{"compound": "RbScS₂", "space_group": "#166", "method": "r²SCAN shifted to the HSE06 gap", "no(589 nm)": 2.41, "index of refraction along c at a wavelength of 589 nm": 2.25}
{"compound": "RbVI₃", "space_group": "#185", "method": "r²SCAN+U+rVV10 shifted to the HSE06 gap", "no(589 nm)": 2.01, "index of refraction along c at a wavelength of 589 nm": 2.05}
{"compound": "Rb2OsBrCl6", "space_group": "P-1", "method": "r²SCAN+rVV10 shifted to the HSE06 gap", "real part of the refractive index at 589 nm with the electric field 25° off the a axis": 1.48, "principal refractive index at 589 nm (45° from b)": 1.48, "refractive index (589 nm, 18° from c)": 1.73}
{"compound": "Na3InCr2O6", "space_group": "C2/m", "method": "r²SCAN+U shifted to the HSE06 gap", "refractive index along c* at a wavelength of 589 nm": 1.84, "refractive index n along [010] at λ = 589 nm": 1.97, "refractive index along the a axis at 589 nm": 1.97}
{"compound": "CaCr(PO₄)₂", "space_group": "#147", "method": "r²SCAN+U shifted to the HSE06 gap", "no(589 nm)": 2.34, "index of refraction along c at a wavelength of 589 nm": 2.56}
{"compound": "TlCe₂CuS₄", "space_group": "#63", "method": "r²SCAN shifted to the HSE06 gap", "refractive index along the a axis at 589 nm": 2.53, "refractive index n along [010] at λ = 589 nm": 2.53, "index of refraction along c at a wavelength of 589 nm": 2.59}
{"compound": "RbPH₂", "space_group": "#15", "method": "r²SCAN shifted to the HSE06 gap", "real part of the refractive index at 589 nm with the electric field 52° off the a axis": 1.77, "refractive index n along [010] at λ = 589 nm": 1.81, "refractive index (589 nm, 37° from c)": 1.92}
{"compound": "YVO₄", "space_group": "#63", "lab value": "YVO4 (I41/amd): refractive index = 1.9929 (at 632.8 nm, in the basal plane, 298 K); YVO4 (tetragonal, I41/amd): refractive index = 2.168 (single crystal, at 1060 nm, along c)", "method": "r²SCAN shifted to the HSE06 gap", "refractive index along the a axis at 589 nm": 1.95, "refractive index n along [010] at λ = 589 nm": 1.97, "index of refraction along c at a wavelength of 589 nm": 2.03}